Computed values

formula & space group & case & functional & remark & result \\
\hline
amorphous In-Ga-O with In:Ga = 1:5 & - & O atom (neighbours Ga at 1.90 Å (which has 4 O), Ga at 1.98 Å (4 O), Ga at 2.01 Å (4 O); 1.87 Å from the defect) at an O vacancy (charge +2; the missing O was bonded to 3 Ga; nearest metals Ga at 1.8 Å, Ga at 1.9 Å, Ga at 3.3 Å, Ga at 3.5 Å and Ga at 3.6 Å) & r2SCAN ΔSCF & not checked against measurements; a learned potential made the glass; includes a lasting rearrangement of the glass; without the cell's charged background, about 0.2 eV higher per unit of positive charge & O 1s core-level shift (CLS) from the mean O binding energy in the pristine film 0.87 eV \\
hexagonal Co & #194 & randomly placed interstitial B atoms, 3.1 per 100 host sites, ferromagnetic initial configuration, static lattice, directionally averaged & LDA + Kubo-Greenwood on PBEsol geometries & not checked against measurements; the extrapolation to zero broadening is over 20% unsure; functionals differ widely on it & spin-up residual resistivity (spin parallel to the initial moments) 11 μΩ-cm; spin-resolved residual resistivity for spin opposite to the starting magnetization 40 μΩ-cm \\